Simulation summary

formula, space group, case, method, energy relative to the unstrained cell [meV/atom], "mean in-plane stress, positive in tension [GPa]"
Hf2Ge, I4/mcm, +3% biaxial strain in the (100) plane, PET-MAD-S 1.6 (machine-learned potential), 23.98, 6.378
Be4Se3S, P-43m, -1% biaxial strain in the (111) plane, GFN1-xTB (tight binding), 2.458, -2.463
BaSrZrSnO6, F-43m, +2% biaxial strain in the (001) plane, DFT-LDA, 11.52, 6.706
NiAgCu2, P21/m, -1% biaxial strain in the (010) plane, EAM (force field), 1.395, -1.663